Computed values

DFT-r2SCAN gives ZnCoTe$_2$O$_6$ (P2$_1$/c) a m$_e$* of 4.40 m_e. SCAN+rVV10 gives In3GaAl2As2P4 (Cm) a m$_e$* of 0.11 m_e. DFT (LDA) predicts that a sheet of Mo3S3SeTe2 (Cm) (1 layer) has a m$_e$* of 0.68 m_e. rev-vdW-DF2 gives As$_2$OS$_2$ (C2/m) a m$_e$* of 0.43 m_e. TASK gives Rb$_2$MgCl$_2$Br$_2$ (I4/mmm) a m$_e$* of 0.49 m_e. TASK gives AgBO2 (I-42d) a m$_e$* of 0.48 m_e. WC gives Cs$_6$AgAu$_3$I$_2$ (C2) (remark: doubtful) a m$_e$* of 0.71 m_e. DFT-r2SCAN gives Cs2SiH6 (P-3m1) a m$_e$* of 0.41 m_e. TM predicts that Cd$_4$MgZnS$_6$ (P1) has a m$_e$* of 0.17 m_e. DFT (LDA) predicts that CaZrO$_3$ (R$\bar{3}$) has a m$_e$* of 1.80 m_e. DFT-r2SCAN gives InGa3Al4Sb7As (P1) a m$_e$* of 0.09 m_e. HSE12s gives a two-dimensional (2D) nanosheet of HfSn$_2$S$_4$Se$_2$ (C2/m) (number of layers: 3) a m$_e$* of 0.60 m_e. DFT-r2SCAN gives Pb$_4$SnSe$_2$Te$_3$ (C2/m) a m$_e$* of 0.20 m_e. vdW-DF-C09 predicts that TlInCl$_6$ (C2) has a m$_e$* of 0.67 m_e. DFT-r2SCAN predicts that Cs$_2$SnZn$_2$Te$_4$ (C2/m) (remark: doubtful) has a m$_e$* of 0.35 m_e. DFT-r2SCAN predicts that Ag$_4$Hg$_2$SiGeSe$_4$Te$_4$ (C2) has a m$_e$* of 0.06 m_e. rVV10 predicts that a two-dimensional (2D) nanosheet of ScTeI (Pmmn) (number of layers: 2) (remark: doubtful) has a m$_e$* of 1.13 m_e. SCAN+rVV10 gives PdSeICl (P$\bar{1}$) a m$_e$* of 0.59 m_e. DFT (LDA) predicts that ZnRe$_2$O$_8$ (P$\bar{3}$m1) has a m$_e$* of 2.49 m_e. mTASK gives a sheet of CrPS3Te (C2/m) (1 layer) a m$_e$* of 1.05 m_e. DFT-r2SCAN gives SrAl$_2$Ge$_2$O$_8$ (P$\bar{3}$) a m$_e$* of 0.44 m_e. mBJ predicts that FrCs$_2$NbO$_4$ (I$\bar{4}$2m) has a m$_e$* of 0.57 m_e. TASK gives AuInTe$_2$ (Pccm) a m$_e$* of 0.30 m_e. DFT-PBEsol predicts that La$_2$AlGaO$_6$ (P2$_1$/c) has a m$_e$* of 0.70 m_e. rVV10 gives WMoS$_2$Se$_2$ (P2/m) a m$_e$* of 0.69 m_e. DFT-r2SCAN gives Cd5SSe4 (Cm) a m$_e$* of 0.10 m_e. DFT-HSE06 predicts that orthorhombic Al2MnO8W (Cmmm) has a m$_e$* of 0.55 m_e. DFT-r2SCAN gives Pb$_2$SrCaTe$_4$ (P2/m) a m$_e$* of 0.23 m_e. r2SCAN+rVV10+SOC predicts that InSbTe$_3$ (Pnma) has a m$_e$* of 0.27 m_e. MVS gives GaAlSb$_2$ (Pca2$_1$) a m$_e$* of 0.09 m_e. DFT-r2SCAN predicts that ZnCd3As4O14 (P1) has a m$_e$* of 0.30 m_e. DFT-r2SCAN predicts that Cd$_2$Hg$_2$SSe$_3$ (Amm2) (remark: doubtful: the gap is so narrow that the bands may be inverted) has a m$_e$* of 0.03 m_e.